Calculated properties

Crystal; System; Functional; Remark; Result
short-circuited Ni(001)/Hf0.5Zr0.5O2(100)/Ni(001) capacitor with a tetragonal (P42/nmc) film; 8 cation planes thick, ordered alloy, clamped to the polar phase's lattice, pseudocubic indices, fourfold axis in the plane along the polar phase's long axis, fcc Ni strained to fit the film, abrupt single-domain model; LDA on r²SCAN+rVV10 geometries; the same calculation in HSE06 missed its lab check; "n-type Schottky barrier height Φ_Bn (mean of the two interfaces) 1.02 eV; (Φ_p,top + Φ_p,bottom)/2 3.19 eV"
short-circuited Pt/o-Hf0.5Zr0.5O2/Pt heterostructure (polar Pca2_1 phase, all layers (111)-oriented); 6 cation planes thick, ordered alloy, fcc Pt strained to fit the film, abrupt single-domain model, polarization counted from cubic fluorite, with La in place of all the outermost cations and 1/2 O removed for each outermost cation at its top interface, polarized toward the top interface; LDA on r²SCAN+rVV10 geometries; "the same calculation in HSE06 missed its lab check; an electrode reconstructed"; "Schottky barrier for electrons Φ_Bn (P away from the contact) 2.08 eV; conduction-band offset from the electrode Fermi level (P toward the interface) 2.59 eV; Schottky barrier for holes Φ_Bp (P away from the contact) 1.85 eV; hole barrier height for polarization directed toward the interface 1.34 eV"